Simulation summary

## Zn3BeSe4 [P-43m, No. 215], temperature: 100
Boltzmann equation in r²SCAN results
direction-averaged lattice contribution to the thermal conductivity at 100 K from Boltzmann transport theory at the r2SCAN level: 61.48 W m-1 K-1
minimum principal component of κph(100 K) from the BTE at the r²SCAN level: 61.48 W m-1 K-1
κph anisotropy ratio (max/min, 100 K, r2SCAN-BTE): 1.00
average phonon broadening relative to mode frequency at 100 K from the BTE with the r2SCAN functional: 0.13 %
Wigner coherence term as a fraction of the total lattice thermal conductivity at 100 K (r2SCAN, Boltzmann transport): 0.41 %